DFT results

Pb5SnTe6 (C2/m) by PBEsol → formation energy -0.3 eV/atom
Ru4CoPt3Al8 (I4/mmm) by r²SCAN → formation energy -0.9 eV/atom
Rb3AlF6 (I4/mmm) by PET-MAD-S 1.6 (machine-learned potential) → formation energy -3.4 eV/atom
Rb3NaAg2Bi2 (Pm) by PET-OMat-S (machine-learned potential) → formation energy -0.3 eV/atom
Ca2Au5Al2 (P4/mmm) by PET-OMAD-S (machine-learned potential) → formation energy -0.6 eV/atom
HfSn2S4Se2 (C2/m) by MS0 (remark: doubtful: it includes the strain energy of another functional's geometry) → formation energy -0.7 eV/atom
Nb3WAl2C2 (P3m1) by HSE06 → formation energy -0.5 eV/atom
MgAlInSiO6 (R3) by r²SCAN → formation energy -2.8 eV/atom
ScTi3N4 (P6_3/mmc) by PBEsol → formation energy -1.9 eV/atom
CuInSn (P4mm) by optB88-vdW → formation energy 0.1 eV/atom
IrNi3Ag6Al2 (P3m1) by PBEsol → formation energy 0.1 eV/atom
Y2Ag2HfZrS8 (C2/m) by HSE06 → formation energy -1.6 eV/atom